Within Stillinger-Weber (force field), ordered Cd₀.₂Hg₀.₈S₀.₄Se₀.₆ in I4̄m2 is found to have a cell volume per atom of 27 Å³/atom. Within HSE06, VMoNi8 in P4/m is found to have a cell volume per atom of 11 Å³/atom. ordered YSc₀.₅In₀.₅N₂ in Pmm2 was studied in r²SCAN+D3(BJ), where its cell volume per atom equals 13 Å³/atom. Nb₂O₉Sr₃Zn in P3̄m1 was studied in MACE-MPA-0+D3(BJ) (machine-learned potential), where its cell volume per atom equals 13 Å³/atom. Within WC, GeSeZn in P3m1 is found to have a cell volume per atom of 19 Å³/atom. Within PET-OMat-S (machine-learned potential), Al₉Co₄Ni₂ in R3 is found to have a cell volume per atom of 14 Å³/atom. Pt₃Ta₂Ti₃ in Cmmm was studied in MACE-MPA-0 (machine-learned potential), where its cell volume per atom equals 16 Å³/atom. GeMnRhTi in F4̄3m was studied in r²SCAN, where its cell volume per atom equals 13 Å³/atom. Within rVV10, Hf4Se5S3 in Pm is found to have a cell volume per atom of 25 Å³/atom. AuAsTe4 in C2/m was studied in PBEsol, where its cell volume per atom equals 26 Å³/atom. HgMg₂O₃ in C2/m was studied in rev-vdW-DF2, where its cell volume per atom equals 11 Å³/atom. Within r²SCAN, Sc4SbTe3 in Pmm2 is found to have a cell volume per atom of 26 Å³/atom.